Computed values

1. Sc2Mg2Co (I4/mmm), (001) surface: DFT (r2SCAN) (remark: on (001), C next to Mg, H to Sc) final-state energy for CH4 dissociation onto adjacent sites (r2SCAN) 0.40 eV
2. LuAcO3 (100) (Pnma, no. 62): DFT (r2SCAN) surface energy σ 1.17 J/m^2
3. ScTe3 (P21/m, no. 11): r2SCAN+rVV10 formation energy of the most stable exchange antisite pair 1.12 eV
4. A15 Nb3Bi (110): DFT (r2SCAN) surface energy σ 1.85 J/m^2
5. Ni4Al3Si (21-31) (R3, no. 146): RPBE DFT-RPBE adsorption energy E_ads of Cl -1.152 eV
6. beta-NiUO4: r2SCAN+U+rVV10 minimum energy separation to the next conduction band for states near the CBM 0.00 eV, effective electron mass mn* in the direction of lowest mass 5.89 m₀, maximum directional electron effective mass 23.86 m₀, splitting between the spin-up and spin-down conduction band minima 0.00 eV, energy separation to the next conduction band at the CBM 0.10 eV, smallest separation ΔE_min to the next band for near-edge hole states 0.02 eV
7. Hf2ZrP (P42/n): DFT (r2SCAN) magnetization M 0.00 μ_B/atom
8. Bi8Se3 (R-3m, no. 166): HSE06 with spin-orbit coupling decrease in the HSE06 bandgap on including SOC 0.00 eV
9. Ca8NbMo15O32 (C2/m, no. 12): r2SCAN+U magnetization M 0.12 μ_B/atom
10. SrPtGa (P213, no. 198): DFT (r2SCAN) mass density 7.77 g/cm³, energy relative to the most stable decomposition products -17 meV atom⁻¹, cohesive energy of the solid 4.35 eV per atom, density of states at the Fermi level 0.42 per eV per atom
11. tetragonal SrSnO3: DFT (r2SCAN) heat of formation -2.48 eV per atom
12. Mg14AlSn (P-6m2, no. 187): DFT (r2SCAN) area fraction of {0001} facets in the Wulff shape 26.9 %